First-principles data

crystal; symmetry; case; method; remark; result; observed
F6HHgLi2; C2/m; (100) surface plane, film thickness 11.2 Å; r2SCAN+SOC; -; ionization energy 7.88 eV; -
AlCZr2; R-3m; (11-20) surface plane, film thickness 8.2 Å; LDA; doubtful: it includes the strain energy of another functional's geometry; surface energy σ 2.37 J/m²; -
La2ZrRh4Sb3; P-4m2; neutral Sb interstitial, 30-atom cell, from the pure elements; mBEEF; doubtful: it includes the strain energy of another functional's geometry; energy of formation 2.41 eV; -
CN2NbTi2; I4/mmm; neutral vacancy on the Ti sublattice, relative to the pure elements, supercell of 30 atoms; r²SCAN; -; energy of formation 3.29 eV; -
Cu2ZnSnSe2Te2; Fmm2; neutral Se vacancy, 32-atom cell, from the pure elements; r²SCAN; -; energy of formation 1.97 eV; -
BCu2InSe4; I-4; Br atom occupying a Se lattice site, 1/20 substitution; r²SCAN; -; "total spin moment per cell 0.926 Bohr magnetons; maximum local spin moment 0.307 Bohr magnetons"; -
Cd2MgS3; -; (10-10)-oriented film, film thickness ~10 Å, {211}-oriented with respect to the parent cubic axes, Hg in place of the outermost Cd; HSE06; -; ionization energy 5.90 eV; -
GaK; Pnma; (001) surface plane, film thickness 12.7 Å; HSE06; -; computed Eg 0.00 eV; -
AcZn2VN4; I-42m; -; BEEF-vdW; -; orientationally averaged effective hole mass (harmonic average) 0.712 m_e; -
Cd6S2Se3Te; P31m; neutral antisite S on the Se sublattice, 36-site supercell; r²SCAN; -; "computed widest band gap in the vicinity of the Fermi level 1.278 eV; computed energy separation between the highest filled and lowest empty states 1.278 eV"; -
CaP4Ru6; P-6m2; neutral vacancy on the P sublattice (6-fold site), relative to the pure elements, supercell of 33 atoms; HSE06; doubtful: it includes the strain energy of another functional's geometry; energy of formation 5.23 eV; -
Be3Ge2Li6Si; Imm2; -; SevenNet-l3i5 (machine-learned potential); -; mean atomic volume 12.4 Å3/atom; -
CdHg2S3; Cmc2_1; (100) surface plane, film thickness 18.6 Å; HISS+SOC; -; E_vac − E_CBM 4.01 eV; -
WTi2VC4; R-3m; Zr substituting for W, 1 in 4; r2SCAN+rVV10; -; density of states within about 0.4 eV of the Fermi energy 0.358 states/eV per atom; -
Ta2O5; Cmmm; Ru substituting for Ta, 1 in 8; PBEsol; -; substitution energy E_sub 7.85 eV; -
CuFePt6; P4/mmm; Zn atom occupying a Fe lattice site, 1/4 substitution; SevenNet-0 (machine-learned potential); -; substitution energy E_sub -0.60 eV; -
NTaV; P3m1; Bi atom occupying a Ta lattice site, 1/9 substitution; vdW-DF-cx; doubtful: it includes the strain energy of another functional's geometry; substitution energy E_sub 4.29 eV; -
corundum-type V2O3; R-3c; (11-20) surface, 4.8 Å film; r²SCAN; -; work function φ 4.03 eV; V2O3 (R-3c): work function = 4.9 eV (average for clean surface)
Sn5Sr3; Cmcm; -; HSE06; -; density of states within about 0.4 eV of the Fermi energy 0.346 states/eV per atom; -
Ag3VS3Se; R3m; -; RS-DDH; -; "computed widest band gap in the vicinity of the Fermi level 2.030 eV; computed energy separation between the highest filled and lowest empty states 2.030 eV"; -
CsNa2RbSe2; P4mm; -; BLYP; -; computed Eg 2.09 eV; -
AsCuSr; -; (11-20)-oriented film, roughly 8 angstroms thick, using the ordered phase's crystallographic axes, outermost arsenic atoms replaced by bismuth; PBEsol; -; density of states within about 0.2 eV of the Fermi energy 0.346 states/eV per atom; -
Al4CuRu3; P4/mmm; neutral vacancy on the Ru sublattice (site 1 of 3), relative to the pure elements, supercell of 32 atoms; MACE-MPA-0 (machine-learned potential); -; energy of formation 1.28 eV; -
FeMnNi3Pt3; Pmmm; -; SOGGA11; -; computed Eg 0.00 eV; -
MnPtNi2; I-4m2; -; r²SCAN; -; "density of states within about 0.4 eV of the Fermi energy 0.909 states/eV per atom; spin polarisation in the vicinity of the Fermi level -51.82 %; maximum local spin moment 3.850 Bohr magnetons"; -
Mo2Ti3; -; (0001)-oriented film, film thickness ~9 Å, {111}-oriented with respect to the parent cubic axes, Nb in place of the outermost Ti; HSE06; -; work function φ 3.66 eV; -
SSb2Te2; R-3m; 2D form, 1 layer thick; rVV10; -; conduction-band effective mass 0.10 m_e; -
Ba2H2Te; I4/mmm; -; PET-OMAD-S (machine-learned potential); -; bulk modulus B0 32 GPa; -
RhSnY2; P2_1/m; (010) surface plane, film thickness 7.7 Å; r2SCAN+SOC; -; density of states within about 0.2 eV of the Fermi energy 0.661 states/eV per atom; -
Mg3BN3; P63/mmc; Pd substituting for B, 1 in 8; r2SCAN+rVV10; -; "total spin moment per cell 1 Bohr magnetons; maximum local spin moment 0.587 Bohr magnetons"; -
HgLiTe2Tl; C2/m; -; PBEsol; -; orientationally averaged effective hole mass (harmonic average) 0.858 m_e; -
AlTaTiW; P4mm; (110) surface plane, film thickness 4.6 Å; r2SCAN+SOC; -; work function φ 4.90 eV; -